First-principles data

[r²SCAN+rVV10] monoclinic BaAg2GeSe2S2 (C2, no. 5): m*_DOS (electrons) = 0.56 m₀, effective density of states in the conduction band at 300 K = 1.1e+19 per cm³, E_CB2 − E_CB1 = 1.51 eV, effective mass of holes = 0.44 m₀, hole density-of-states effective mass = 0.45 m₀, effective density of states at the valence band edge at 300 K = 7.6e+18 per cm³
[DFT-r2SCAN] orthorhombic YbPt2Si (Pnma, no. 62): electronic DOS at the Fermi energy = 1.33 per eV per atom
[DFT-r2SCAN] orthorhombic SrAgAl2Si (Imm2, no. 44): CIELAB lightness = 75, CIELAB a* = 2, CIELAB b* = -7, CIELAB chroma = 7
[r²SCAN+rVV10] monoclinic C10H22Cl4Cu2N2 (P2_1/c, no. 14): E above hull = 69 meV per atom, crystal binding energy relative to isolated atoms = 4.11 eV per atom, D_calc = 1.92 g/cm³
[DFT-r2SCAN] Pd12Sn3Si (P4/mmm): plasma energy ħω_p = 1.85 eV, Fermi-surface rms average of vF = 2.76 ×10⁵ m/s, ρ0λ product = 50.1 ×10⁻¹⁶ Ω m², lowest Drude plasma frequency = 1.82 eV, ħω_p (max) = 1.86 eV, ρλ product along the best axis = 49.7 ×10⁻¹⁶ Ω m²
[DFT-r2SCAN] Ti8NbBi2 (C2/m): ρλ along the worst axis = 141 ×10⁻¹⁶ Ω m²
[r²SCAN+U] Cu2Ge(PO4)2(OH)2·4H2O (P21/c): EFG tensor eigenvalue Vzz for Cu = -19.4 ×10²¹ V/m², quadrupole asymmetry parameter for copper = 0.06, absolute value of eQV_zz/h at the copper nucleus = 103 MHz, maximum copper nuclear quadrupole resonance (NQR) frequency = 51.7 MHz, EFG tensor eigenvalue Vzz for Ge = -7.93 ×10²¹ V/m², quadrupole asymmetry parameter for germanium = 0.47
[DFT-r2SCAN] orthorhombic Hf2ZrS (Cmcm, no. 63): Hf 5d PDOS at EF (states/eV/Hf atom) = 0.52, Zr 4d PDOS at EF (states/eV/Zr atom) = 0.59, S 3p PDOS at EF (states/eV/S atom) = 0.034